{"compound": "hexagonal PrNHCl", "space_group": "P6_3mc", "method": "r2SCAN shifted to the HSE06 gap", "remark": "4f levels left out", "onset of direct absorption at 1 per μm [eV]": 4.95, "calculated onset above band gap [eV]": 0.09, "onset of direct absorption at 10 per μm [eV]": 5.15, "direct absorption at 589 nm [per μm]": 0.00, "efficiency of an ideal solar cell 0.5 μm thick by direct absorption [%]": 0.0}
{"compound": "rhombohedral NiSn(BO3)2", "space_group": "R-3", "method": "r2SCAN+U shifted to the HSE06 gap", "onset of direct absorption at 1 per μm [eV]": 5.69, "calculated onset above band gap [eV]": 0.61, "onset of direct absorption at 10 per μm [eV]": 5.93, "direct absorption at 589 nm [per μm]": 0.00, "efficiency of an ideal solar cell 0.5 μm thick by direct absorption [%]": 0.0}